Simulation summary

Crystal  Space group  System  Functional  Remark  Quadrupole coupling eQVzz/h of ²⁷Al [MHz]  Net spin on the atom (in its Voronoi cell) [electrons]
2H-AlN  -  N_i-Zr_Al complex, charge -1, spin 1/2, about C1 symmetry, nucleus: Al with 5 N at 1.89 to 1.97 Å, 1.89 Å from the atom with the most spin  r2SCAN on HSE06 geometries  this charge is never the stable one  4.26  0.001
α-Al2O3  R-3c  Cl on O's site next to F on O's site, charge -1, spin 1/2, about C1 symmetry, nucleus: Al with 5 O at 1.83 to 2.23 Å, 2.44 Å from the atom with the most spin  PBEsol on HSE06 geometries  this charge is never the stable one  -14.0  0.236